First-principles data

the F-loss channel forming IrHF⁻ in DEA to gaseous IrHF$_2$ was studied in B2GP-PLYP-D3(BJ)//ωB97X-D3(BJ) (remark: not checked against measurements), where its thermochemical threshold at 0 K equals 2.10 eV.
Within ωB97M-V//ωB97X-D3(BJ), the gas-phase dissociative ionization e⁻ + Rh(CO)(CNMe) → Rh(CNMe) + CO⁺ + 2 e⁻ (CNMe: methyl isocyanide) (remark: not checked against measurements) is found to have a thermochemical threshold at 0 K of 15.91 eV.
Within CCSD(T)//ωB97X-D3(BJ), the gas-phase dissociative ionization e⁻ + BH3(OMe2) → BH2(OMe2)⁺ + H + 2 e⁻ (remark: not checked against measurements) is found to have a thermochemical threshold at 0 K of 9.32 eV.
the gas-phase dissociative ionization e⁻ + Ni(CO)2(py) → Ni(CO)(py)⁺ + CO + 2 e⁻ (py: pyridine) was studied in B2GP-PLYP-D3(BJ)//ωB97X-D3(BJ) (remark: not checked against measurements; the double hybrid and the other functionals disagree), where its thermochemical threshold at 0 K equals 9.01 eV.
Within ωB97M-V//ωB97X-D3(BJ), the gas-phase dissociative ionization e⁻ + MoCpMe(CO) → MoMe(CO) + Cp⁺ + 2 e⁻ (remark: not checked against measurements; a ground state's spin is unsure) is found to have a thermochemical threshold at 0 K of 12.21 eV.
Within PBE0-D3(BJ)//ωB97X-D3(BJ), electron ionization of gaseous RhO(OH) with neutral loss of RhO to leave OH⁺ and 2 free electrons (remark: not checked against measurements) is found to have a thermochemical threshold at 0 K of 15.99 eV.
the gas-phase ion-pair formation e⁻ + RuF(OH) → RuF⁺ + OH⁻ + e⁻ was studied in ωB97M-V//ωB97X-D3(BJ) (remark: not checked against measurements), where its thermochemical threshold at 0 K equals 10.54 eV.
the gas-phase ion-pair formation e⁻ + AlMe2(SMe) → AlMe(SMe)⁺ + CH3⁻ + e⁻ was studied in r2SCAN-D4//ωB97X-D3(BJ) (remark: not checked against measurements), where its thermochemical threshold at 0 K equals 9.95 eV.
O⁻ production by DEA to gas-phase TaO$_2$H with Ta(O)H as the neutral fragment was studied in CCSD(T)//ωB97X-D3(BJ) (remark: not checked against measurements; a ground state's spin is unsure), where its thermochemical threshold at 0 K equals 5.92 eV.
the gas-phase ionizing electron–GeCl$_3$(NiPr$_2$) collision yielding GeCl$_3$ + NiPr$_2$⁺ + 2e (fragment ion rearranged) was studied in ωB97M-V//ωB97X-D3(BJ) (remark: not checked against measurements), where its thermochemical threshold at 0 K equals 8.12 eV.
Within CCSD(T)//ωB97X-D3(BJ), the gas-phase dissociative electron attachment e⁻ + GaH2(NMe2) → GaH(NMe2)⁻ + H (remark: not checked against measurements) is found to have a thermochemical threshold at 0 K of 2.18 eV.
I⁻ production by DEA to gas-phase SiBr$_3$I with SiBr$_3$ as the neutral fragment was studied in PBE0-D3(BJ)//ωB97X-D3(BJ) (remark: not checked against measurements), where its thermochemical threshold at 0 K equals -0.05 eV.
the gas-phase dissociative ionization e⁻ + Ta(NEt)Br3 → Ta(NEt)Br2⁺ + Br + 2 e⁻ was studied in ωB97M-V//ωB97X-D3(BJ) (remark: not checked against measurements), where its thermochemical threshold at 0 K equals 11.82 eV.
Within PBE0-D3(BJ)//ωB97X-D3(BJ), the H-loss channel forming GeBr$_2$⁻ in DEA to gaseous GeHBr$_2$ (remark: not checked against measurements) is found to have a thermochemical threshold at 0 K of -0.30 eV.
Within ωB97M-V//ωB97X-D3(BJ), the F-loss channel forming GeH$_3$⁻ in DEA to gaseous GeH$_3$F (remark: not checked against measurements) is found to have a thermochemical threshold at 0 K of 3.69 eV.
Within PBE0-D3(BJ)//ωB97X-D3(BJ), formation of the NH$_2$⁺ fragment ion via e⁻ + Se(NH$_2$) → Se + NH$_2$⁺ + 2e⁻ in the gas phase (remark: not checked against measurements) is found to have a thermochemical threshold at 0 K of 13.89 eV.